Calculated properties

Al$_{3}$Sb electrode on a-ZrO$_{2}$ by r2SCAN (remark: a learned potential made the glass) -> workfunction of the detached gate metal 4.20 eV, unrelaxed W$_{ad}$ 1.86 J/m2
Ba electrode on a-HfSiO$_{4}$ by r2SCAN (remark: a learned potential made the glass) -> workfunction of the detached gate metal 2.28 eV
MoTa on amorphous ZrO2 by r2SCAN (remark: a learned potential made the glass) -> workfunction of the detached gate metal 4.08 eV, unrelaxed W$_{ad}$ 3.24 J/m2
AuY on amorphous HfO2 by r2SCAN (remark: a learned potential made the glass) -> workfunction of the detached gate metal 2.99 eV, unrelaxed W$_{ad}$ 2.82 J/m2
ZrN electrode on a-HfO$_{2}$ by r2SCAN (remark: a learned potential made the glass) -> workfunction of the detached gate metal 3.19 eV, unrelaxed W$_{ad}$ 3.06 J/m2
CoHf on amorphous ZrO2 by r2SCAN (remark: a learned potential made the glass) -> workfunction of the detached gate metal 3.66 eV, unrelaxed W$_{ad}$ 3.41 J/m2
Hf3Ru on amorphous HfO2 by r2SCAN (remark: a learned potential made the glass) -> workfunction of the detached gate metal 3.51 eV, unrelaxed W$_{ad}$ 3.56 J/m2
Cd$_{3}$Mo electrode on a-HfO$_{2}$ by r2SCAN (remark: a learned potential made the glass) -> workfunction of the detached gate metal 3.87 eV, unrelaxed W$_{ad}$ 0.763 J/m2
Ag on amorphous HfO2 by r2SCAN (remark: a learned potential made the glass) -> workfunction of the detached gate metal 4.01 eV, unrelaxed W$_{ad}$ 0.515 J/m2
Mo3Hf on amorphous Al2O3 by r2SCAN (remark: a learned potential made the glass) -> workfunction of the detached gate metal 3.66 eV, unrelaxed W$_{ad}$ 2.87 J/m2
Mo3Ir on amorphous HfSiO4 by r2SCAN (remark: a learned potential made the glass) -> workfunction of the detached gate metal 4.07 eV, unrelaxed W$_{ad}$ 1.61 J/m2
Ag3Sn on amorphous ZrO2 by r2SCAN (remark: a learned potential made the glass) -> workfunction of the detached gate metal 4.21 eV, unrelaxed W$_{ad}$ 0.494 J/m2
MgNi electrode on a-HfSiO$_{4}$ by r2SCAN (remark: a learned potential made the glass) -> workfunction of the detached gate metal 3.28 eV, unrelaxed W$_{ad}$ 1.33 J/m2
InTc electrode on a-HfO$_{2}$ by r2SCAN (remark: a learned potential made the glass) -> workfunction of the detached gate metal 4.19 eV, unrelaxed W$_{ad}$ 0.543 J/m2
Nb$_{3}$Zr electrode on a-HfO$_{2}$ by r2SCAN (remark: a learned potential made the glass) -> workfunction of the detached gate metal 3.65 eV, unrelaxed W$_{ad}$ 3.15 J/m2
CaZr electrode on a-ZrO$_{2}$ by r2SCAN (remark: a learned potential made the glass) -> workfunction of the detached gate metal 2.97 eV, unrelaxed W$_{ad}$ 3.60 J/m2
NbSb on amorphous Al2O3 by r2SCAN (remark: a learned potential made the glass) -> workfunction of the detached gate metal 4.51 eV, unrelaxed W$_{ad}$ 0.354 J/m2
PdZr electrode on a-ZrO$_{2}$ by r2SCAN (remark: a learned potential made the glass) -> workfunction of the detached gate metal 3.58 eV, unrelaxed W$_{ad}$ 3.65 J/m2
AlV electrode on a-Al$_{2}$O$_{3}$ by r2SCAN (remark: a learned potential made the glass) -> workfunction of the detached gate metal 4.18 eV, unrelaxed W$_{ad}$ 1.51 J/m2
Nb electrode on a-HfSiO$_{4}$ by r2SCAN (remark: a learned potential made the glass) -> workfunction of the detached gate metal 3.69 eV, unrelaxed W$_{ad}$ 2.27 J/m2
Ca$_{3}$Ti electrode on a-HfSiO$_{4}$ by r2SCAN (remark: a learned potential made the glass) -> workfunction of the detached gate metal 2.75 eV
SrTi electrode on a-ZrO$_{2}$ by r2SCAN (remark: a learned potential made the glass) -> workfunction of the detached gate metal 2.84 eV, unrelaxed W$_{ad}$ 3.38 J/m2
Re$_{3}$Bi electrode on a-ZrO$_{2}$ by r2SCAN (remark: a learned potential made the glass) -> workfunction of the detached gate metal 4.09 eV, unrelaxed W$_{ad}$ 0.190 J/m2
AuLa on amorphous ZrO2 by r2SCAN (remark: a learned potential made the glass) -> workfunction of the detached gate metal 2.76 eV, unrelaxed W$_{ad}$ 3.16 J/m2
Ti$_{3}$V electrode on a-ZrO$_{2}$ by r2SCAN (remark: a learned potential made the glass) -> workfunction of the detached gate metal 3.71 eV, unrelaxed W$_{ad}$ 4.55 J/m2
Sn electrode on a-HfO$_{2}$ by r2SCAN (remark: a learned potential made the glass) -> workfunction of the detached gate metal 4.23 eV, unrelaxed W$_{ad}$ 0.501 J/m2
BeMg electrode on a-ZrO$_{2}$ by r2SCAN (remark: a learned potential made the glass) -> workfunction of the detached gate metal 3.65 eV, unrelaxed W$_{ad}$ 2.28 J/m2
V$_{3}$Zr electrode on a-ZrO$_{2}$ by r2SCAN (remark: a learned potential made the glass) -> workfunction of the detached gate metal 3.59 eV, unrelaxed W$_{ad}$ 4.20 J/m2
Pb3W on amorphous HfSiO4 by r2SCAN (remark: a learned potential made the glass) -> workfunction of the detached gate metal 3.85 eV, unrelaxed W$_{ad}$ 0.184 J/m2
WSi$_{3}$ electrode on a-HfO$_{2}$ by r2SCAN (remark: a learned potential made the glass) -> workfunction of the detached gate metal 4.75 eV, unrelaxed W$_{ad}$ 1.63 J/m2
Pd$_{3}$Cu electrode on a-ZrO$_{2}$ by r2SCAN (remark: a learned potential made the glass) -> workfunction of the detached gate metal 4.79 eV, unrelaxed W$_{ad}$ 1.33 J/m2
Mn$_{3}$Sr electrode on a-HfO$_{2}$ by r2SCAN (remark: a learned potential made the glass) -> workfunction of the detached gate metal 2.66 eV, unrelaxed W$_{ad}$ 2.34 J/m2